{"formula": "L12 Mn3Sb", "sg": "Pm-3m", "xc": "r²SCAN", "average partial charge on manganese by Bader partitioning [e]": 0.30, "average partial charge on antimony by Bader partitioning [e]": -0.91}
{"formula": "Sc3S4", "sg": "Cmmm", "xc": "r²SCAN", "average partial charge on scandium by Bader partitioning [e]": 1.79, "average partial charge on sulfur by Bader partitioning [e]": -1.34}
{"formula": "Sr3La4O9", "sg": "R3", "xc": "r²SCAN", "average partial charge on strontium by Bader partitioning [e]": 1.58, "average partial charge on lanthanum by Bader partitioning [e]": 2.05, "average partial charge on oxygen by Bader partitioning [e]": -1.44}
{"formula": "Pd6PtGa", "sg": "P4/mmm", "xc": "r²SCAN", "average partial charge on palladium by Bader partitioning [e]": -0.08, "average partial charge on platinum by Bader partitioning [e]": -0.25, "average partial charge on gallium by Bader partitioning [e]": 0.72}
{"formula": "CrCo2InC", "sg": "P4/mmm", "xc": "r²SCAN", "average partial charge on chromium by Bader partitioning [e]": 0.89, "average partial charge on cobalt by Bader partitioning [e]": 0.16, "average partial charge on indium by Bader partitioning [e]": 0.21, "average partial charge on carbon by Bader partitioning [e]": -1.41}
{"formula": "CaAuGe", "sg": "Imm2", "xc": "r²SCAN", "average partial charge on calcium by Bader partitioning [e]": 1.41, "average partial charge on gold by Bader partitioning [e]": -1.06, "average partial charge on germanium by Bader partitioning [e]": -0.35}
{"formula": "C16H14N4S2", "sg": "Pc", "xc": "r2SCAN+rVV10", "average partial charge on carbon by Bader partitioning [e]": 0.24, "average partial charge on hydrogen by Bader partitioning [e]": 0.08, "average partial charge on nitrogen by Bader partitioning [e]": -1.28, "average partial charge on sulfur by Bader partitioning [e]": 0.10}
{"formula": "Mn3 Ni2 O24 P6 W1", "sg": "P1", "xc": "r2SCAN+U", "average partial charge on nickel by Bader partitioning [e]": 1.47, "average partial charge on manganese by Bader partitioning [e]": 1.87, "average partial charge on tungsten by Bader partitioning [e]": 3.29, "average partial charge on phosphorus by Bader partitioning [e]": 3.89, "average partial charge on oxygen by Bader partitioning [e]": -1.46}
{"formula": "Fe2 Ge2 La1", "sg": "I4/mmm", "xc": "r²SCAN", "average partial charge on lanthanum by Bader partitioning [e]": 1.48, "average partial charge on iron by Bader partitioning [e]": 0.20, "average partial charge on germanium by Bader partitioning [e]": -0.94}
{"formula": "ordered FrBr0.25Cl0.75", "sg": "Cmmm", "xc": "r2SCAN+rVV10", "average partial charge on francium by Bader partitioning [e]": 0.86, "average partial charge on bromine by Bader partitioning [e]": -0.84, "average partial charge on chlorine by Bader partitioning [e]": -0.87}
{"formula": "pašavaite (Pd3Pb2Te2)", "xc": "r²SCAN", "average partial charge on palladium by Bader partitioning [e]": -0.32, "average partial charge on lead by Bader partitioning [e]": 0.66, "average partial charge on tellurium by Bader partitioning [e]": -0.18}
{"formula": "Ta4AuC3", "sg": "P63/mmc", "xc": "r²SCAN", "average partial charge on tantalum by Bader partitioning [e]": 1.77, "average partial charge on gold by Bader partitioning [e]": -1.05, "average partial charge on carbon by Bader partitioning [e]": -2.02}
{"formula": "Ir1 Ni1 Te4", "sg": "P2/m", "xc": "r2SCAN+rVV10", "average partial charge on nickel by Bader partitioning [e]": 0.07, "average partial charge on iridium by Bader partitioning [e]": -0.40, "average partial charge on tellurium by Bader partitioning [e]": 0.08}
{"formula": "Fe4 Ti5 V1", "sg": "P4/mmm", "xc": "r²SCAN", "average partial charge on titanium by Bader partitioning [e]": 1.21, "average partial charge on vanadium by Bader partitioning [e]": -0.54, "average partial charge on iron by Bader partitioning [e]": -1.37}
{"formula": "Au1 Pd3", "sg": "I4/mmm", "xc": "r²SCAN", "average partial charge on palladium by Bader partitioning [e]": 0.05, "average partial charge on gold by Bader partitioning [e]": -0.16}
{"formula": "Lu1 S4 Y3", "sg": "C2/m", "xc": "r²SCAN", "average partial charge on lutetium by Bader partitioning [e]": 1.76, "average partial charge on yttrium by Bader partitioning [e]": 1.70, "average partial charge on sulfur by Bader partitioning [e]": -1.72}